At the r²SCAN molecular dynamics level, the recoil ejection of HfF from the surface of reconstructed m-HfO2(001) (initially bare) with 0.9 per nm² of O→2 F substitutions (kick along the outward normal to the group HfF as a whole with ligands that it shared with its neighbours, which has 6 Hf-O and 1 F-Hf bonds to the surface and whose Hf lies 1.42 Å below the highest atom, 1.06 nm² cell at 0 K, one trajectory after a recoil of 23.85 eV, the departing fragment being the kicked atoms with any ligands that hung on them, less any that have broken away) shows a sphere-projected magnetic moment of the leaving fragment at 100.01 fs of 0.00 Bohr magnetons, a sphere-projected magnetic moment of the leaving fragment at 122.41 fs of 0.00 Bohr magnetons, a sphere-projected magnetic moment of the leaving fragment at 149.62 fs of 0.00 Bohr magnetons, a sphere-projected magnetic moment of the leaving fragment at 179.3 fs of 0.00 Bohr magnetons, a sphere-projected magnetic moment of the leaving fragment at 211.15 fs of 0.00 Bohr magnetons and a sphere-projected magnetic moment of the leaving fragment at 259.93 fs of 0.00 Bohr magnetons.